DFT results

## Cs₆HgO₂ (space group P3̄1m, trigonal)
rev-vdW-DF2 results
density: 4.00 g/cm³
energy above competing phases: 37 meV/atom
states at Fermi level: 0.56 per eV per atom

## La₃PbO (space group Pm3̄m, cubic)
r²SCAN results
density: 8.10 g/cm³
energy above competing phases: 13 meV/atom
cohesive energy: 5.11 eV/atom
states at Fermi level: 0.92 per eV per atom

## Ti₂VO₅ (space group C2/c, monoclinic)
r2SCAN+U results
density: 4.40 g/cm³
energy above competing phases: 11 meV/atom

## BaLaSn (space group I4/mmm, tetragonal)
r²SCAN results
density: 5.41 g/cm³
energy above competing phases: 30 meV/atom
cohesive energy: 3.80 eV/atom
states at Fermi level: 0.50 per eV per atom

## TlCr2Te4 (space group C2/m)
r2SCAN+rVV10 results
density: 6.43 g/cm³
energy above competing phases: 18 meV/atom
cohesive energy: 3.23 eV/atom
states at Fermi level: 0.30 per eV per atom

## calcium plumbate (space group Pbam, orthorhombic)
r2SCAN+rVV10 results
density: 6.11 g/cm³
energy above competing phases: -46 meV/atom
cohesive energy: 5.13 eV/atom

## perovskite Ti₃AlC
r²SCAN results
density: 4.19 g/cm³
energy above competing phases: -10 meV/atom
cohesive energy: 5.71 eV/atom
states at Fermi level: 0.53 per eV per atom

## tavorite vanadium fluorophosphate
r²SCAN results
density: 3.38 g/cm³
energy above competing phases: 1 meV/atom
cohesive energy: 5.50 eV/atom